NiFe in P4/mmm was studied in PBE, where its average volume per atom equals 11.4 Å3/atom.
Within PBE, an antimony-for-molybdenum substitution (site 2 of 2) in MoN in P6_3/mmc, no. 194 (25% Sb) is found to have a density of states N(E) averaged over approximately E_F ± 0.4 eV of 0.288 states/eV per atom.
The (11-20) surface of Zn2SeTe in P3m1 (4.1 Å film) was studied in PBEsol, where its conduction band minimum below the vacuum level equals 3.06 eV.
columbite TiO2(100) surface (4.6 Å film) was studied in HSE03, where its conduction band minimum below the vacuum level equals 4.48 eV. Measurements on TiO2 (phase not stated) find an electron affinity of 3.9 eV.